Simulation summary

| crystal | system | method | remark | O K-edge XAS onset shift vs. the same atom in the defect-free structure [eV] | change in oxygen K-edge X-ray absorption centroid energy from that of the same atom without the defect [eV] |
|---|---|---|---|---|---|
| InGaZnO4 (amorphous) | O atom (neighbours Ga at 1.91 Å (which has 5 O), In at 2.11 Å (5 O), In at 2.15 Å (6 O); 2.41 Å from the defect) at an O vacancy (charge 0; the missing O was bonded to 1 In and 3 Ga; nearest metals Ga at 1.8 Å, Ga at 2.3 Å, Ga at 2.3 Å, In at 2.4 Å and Ga at 3.6 Å) | r²SCAN with half a core hole | such values missed their lab check; a learned potential made the glass; it may ionize in a larger cell | -0.46 | -0.17 |